Calculated properties

bilayer GaSe (parallel orientation) at sliding coordinate 0.5 (0 = AbbA BccB, 1 = AbbA CaaC), sites lettered from the bottom, anions in capitals by HSE06-D3(BJ) on r2SCAN+rVV10 geometries (remark: not checked against measurements; sensitive to the layer spacing, which this method didn't relax) → relative energy with respect to AbbA BccB stacking 21.89 meV per unit cell
parallel bilayer of InSe in AbbA AbbA stacking, at -2% biaxial strain, sites lettered from the bottom, anions in capitals by LDA (remark: not checked against measurements) → relative energy with respect to AbbA BccB stacking 71.39 meV per unit cell, vertical separation between the closest atomic planes of neighboring layers 3.685 Å
a parallel bilayer of GaS in AbbA AbbA stacking, sites lettered from the bottom, anions in capitals by LDA (remark: not checked against measurements) → relative energy with respect to AbbA BccB stacking 51.88 meV per unit cell, vertical separation between the closest atomic planes of neighboring layers 3.715 Å
parallel bilayer of GaSe-type AlTe on InSe with its upper layer shifted 5/6 of the cell's long diagonal from AbbA AbbA stacking, sites lettered from the bottom, anions in capitals, strained to a common lattice, AbbA BccB is at 1/3 by r2SCAN+rVV10 (remark: not checked against measurements) → relative energy with respect to AbbA BccB stacking 52.60 meV per unit cell, vertical separation between the closest atomic planes of neighboring layers 3.783 Å, electrostatic potential difference (vacuum above minus vacuum below) 80.6 mV